compound  space group  theory  remark  result
Mo2O3  R-3c  r²SCAN+U  -  largest atomic moment 1.71 μB; magnetisation 0.00 T; lead of parallel spins over the best other order -309 meV per magnetic atom
Ru2VO6  P2_1  r²SCAN+U  -  largest atomic moment 0.61 μB; magnetisation 0.00 T; lead of parallel spins over the best other order -38 meV per magnetic atom
SrBiRuO6  P312  HSE06  -  largest atomic moment 1.59 μB; magnetisation 0.00 T; lead of parallel spins over the best other order -31 meV per magnetic atom
Cu2ZnMn(AsO4)2  C2/m  r²SCAN  -  largest atomic moment 4.19 μB; magnetisation 0.00 T; lead of parallel spins over the best other order -4 meV per magnetic atom
MoTcO5  C2/c  r²SCAN  -  largest atomic moment 1.20 μB; magnetisation 0.00 T; lead of parallel spins over the best other order -160 meV per magnetic atom
Li8Mn3GeO9  P31m  r²SCAN+U  -  largest atomic moment 3.89 μB; magnetisation 0.00 T; lead of parallel spins over the best other order -165 meV per magnetic atom
CeMnO3  Pnma  r²SCAN+U  the magnetic order is undecided  largest atomic moment 3.57 μB; magnetisation 0.95 T; size of the spin polarisation at Fermi level 100 %; lead of parallel spins over the best other order 1 meV per magnetic atom
Co6NiPd  Fm-3m  r²SCAN  -  largest atomic moment 2.04 μB; magnetisation 1.59 T; size of the spin polarisation at Fermi level 65 %; lead of parallel spins over the best other order 172 meV per magnetic atom
LaF  P4_2/m  r²SCAN  the magnetic order is undecided  largest atomic moment 0.05 μB; magnetisation 0.03 T
Y4FeAs4O  I4mm  r²SCAN+rVV10  -  largest atomic moment 2.91 μB; magnetisation 0.00 T; size of the spin polarisation at Fermi level 11 %; lead of parallel spins over the best other order -308 meV per magnetic atom
Li2MnGeO4  Pmn2_1  r²SCAN+U  -  largest atomic moment 4.07 μB; magnetisation 0.00 T; lead of parallel spins over the best other order -4 meV per magnetic atom
CuNiFeKrS4  P-1  r²SCAN+rVV10  the magnetic order is undecided  largest atomic moment 1.89 μB; magnetisation 0.04 T; size of the spin polarisation at Fermi level 62 %
Pt2NiIn  Cmcm  r²SCAN  -  largest atomic moment 0.83 μB; magnetisation 0.00 T; size of the spin polarisation at Fermi level 0.00 %; lead of parallel spins over the best other order -4 meV per magnetic atom
Mg3MnFe4Mo4O16  Cm  r²SCAN+U  -  largest atomic moment 4.00 μB; magnetisation 0.33 T; lead of parallel spins over the best other order -200 meV per magnetic atom
CuVF4  P-1  r²SCAN+U  -  largest atomic moment 1.54 μB; magnetisation 0.26 T; lead of parallel spins over the best other order -14 meV per magnetic atom
CrRuTcO6  R3  r²SCAN+U  -  largest atomic moment 2.33 μB; magnetisation 0.35 T